r2SCAN+D3(BJ) run on wurtzite GaP (space group P63mc), (10-10) surface, 6.6 Å film finished: electron affinity = 3.8 eV [measured: GaP (F-43m): electron affinity = 4 eV (300 K)]
PBE0@PBE run on portlandite (CaH₂O₂), sheet, 2-layer stack finished: electron affinity = 0.6 eV
PBE+D3 run on Sn₂SiGe₃(112̄0) (space group P3m1, #156), 6.3-Å-thick slab passivated with hydrogen finished: electron affinity = 3.2 eV
LDA run on InTaS₂Se₂ (space group Pm, #6), sheet, 2-layer stack (remark: doubtful) finished: electron affinity = 5.8 eV
HSE06 run on Si₂P₂S(010) (space group Cmc2₁, #36), film 12.5 angstroms in thickness finished: electron affinity = 4.1 eV
PBE run on ε-indium sulfide(0001), film 11.9 angstroms in thickness finished: electron affinity = 5.8 eV
HSE06@PBE run on ZrAsBr (space group P3m1, #156), sheet, 3-layer stack (remark: doubtful: differences from other cells or methods may come from unequal k-meshes, smearings or other settings) finished: electron affinity = 5.4 eV
revTPSS run on Cd₃SSeTe(010) (space group Imm2, #44), film 8.9 angstroms in thickness finished: electron affinity = 4.2 eV